First-principles data

DFT-LDA run on Ta₂TiVO₈ [Cm] finished: density of states within about 0.4 eV of the Fermi level = 0.380 states/eV per atom, spin polarisation near the Fermi level = 49.46 %, largest spin moment on one atom = 1.328 μB
revPBE run on Mg₆CuSn [Amm2], indium-on-magnesium substitution (site 1 of 4), 16.7% In finished: density of states within about 0.4 eV of the Fermi level = 0.382 states/eV per atom
DFT (PBEsol) run on ZrGeSb [P4/nmm], neutral Zr vacancy, 24-atom cell finished: density of states within about 0.4 eV of the Fermi level = 0.456 states/eV per atom
AM05 run on FePtNi₆ [Fm3̄m], cobalt-on-iron substitution, 1 in 4 finished: density of states within about 0.4 eV of the Fermi level = 1.252 states/eV per atom, spin polarisation near the Fermi level = -59.34 %, net spin moment of the cell = 27.27 μB, largest spin moment on one atom = 2.958 μB
GFN1-xTB (tight binding) run on WMo₂ReS₈, niobium-on-molybdenum substitution (site 2 of 2) in a sheet, 16.7% Nb finished: density of states within about 0.4 eV of the Fermi level = 0.150 states/eV per atom
DFT (PBEsol) run on ordered Zr₀.₇₅Ti₀.₂₅Si [Pm], indium-on-silicon substitution (site 2 of 4), 1 in 16 finished: density of states within about 0.4 eV of the Fermi level = 0.365 states/eV per atom
r²SCAN+D4 run on Lu₂AgTl [Fm3̄m], gold-on-silver substitution, 25% Au finished: density of states within about 0.4 eV of the Fermi level = 0.597 states/eV per atom
DFT-LDA run on ordered MgAl₀.₅In₀.₅ [P2/m], tin-on-aluminum substitution, 1 in 8 finished: density of states within about 0.4 eV of the Fermi level = 0.415 states/eV per atom
DFT (PBEsol) run on YCuZn2 [Fm-3m] finished: density of states within about 0.4 eV of the Fermi level = 0.364 states/eV per atom, highest zone-centre vibration of the computed cell = 222.8 cm⁻¹
DFT (PBE) run on ZnGePAs [R3m], neutral Zn interstitial, 28-atom cell finished: density of states within about 0.4 eV of the Fermi level = 0.245 states/eV per atom
r2SCAN meta-GGA run on HfNi₃ [P6₃/mmc], antimony-on-hafnium substitution, 1 in 6 finished: density of states within about 0.4 eV of the Fermi level = 0.487 states/eV per atom
r²SCAN+rVV10 run on rutile-type IrO₂ finished: density of states within about 0.4 eV of the Fermi level = 0.463 states/eV per atom